{"formula": "Mg2MoO4", "sg": "P4122, #91", "xc": "r2SCAN+U", "E_form [eV atom⁻¹]": -2.59}